Simulation summary

At the rev-vdW-DF2//r²SCAN+rVV10 level, the etch step (*Ge)SiH2F + HCl(g) → *GeH + SiH2ClF(g) (HCl breaking the last Si-Ge back bond) on Ge(111), with one H on each top Ge atom (1.25 nm² cell) (remark: not checked against measurements) shows an energy of adsorption before reaction (negative = favourable) of -0.21 eV, a net energy change from isolated reactants to isolated products of -0.58 eV, an energy of reaction from infinitely separated reactants to surface-bound products prior to desorption of -0.78 eV and an energy required to desorb the volatile reaction product of 0.20 eV.